Calculated properties

| crystal | space group | method | remark | log₁₀ of the hydrogen self-diffusion coefficient (or its upper limit) from molecular dynamics with a DFT-corrected interatomic potential at 600 K with 2% of H sites vacant [cm²/s] | logarithm of the hydrogen ion conductivity (or its upper limit) at 600 K with 2% vacancies on the hydrogen sublattice [log₁₀ of S/cm] |
|---|---|---|---|---|---|
| Cs<sub>3</sub>ZnH<sub>5</sub> | I4/mcm, tetragonal | PET-MAD corrected by r2SCAN, by classical dynamics | an upper limit | -7.92 | -3.11 |
| Ba2PtH6 | Cmce | PET-MAD corrected by r2SCAN, by classical dynamics | an upper limit | -7.82 | -2.57 |
| Cs<sub>2</sub>LiCoH<sub>6</sub> | P-3m1, trigonal | PET-MAD corrected by r2SCAN, by classical dynamics | an upper limit | -8.10 | -3.06 |